r2SCAN run on amorphous InGaZnO4, O atom (bonded to 3 In and 1 Zn; 3.35 Å from the defect) at interstitial H (charge -1; as H on metal; nearest metals Zn at 1.6 Å, Zn at 1.7 Å, Zn at 3.0 Å, Ga at 3.1 Å and Zn at 3.2 Å) (remark: not checked against measurements; a learned potential made the glass; usually not the lowest form at this charge; without the cell's charged background, about 0.2 eV higher per unit of positive charge; with the core hole its sign may differ) finished: O 1s binding energy shift without final-state effects, relative to the O average in the defect-free film = -0.05 eV, initial-state chemical shift of the O 1s XPS binding energy from the same atom's defect-free value = -0.15 eV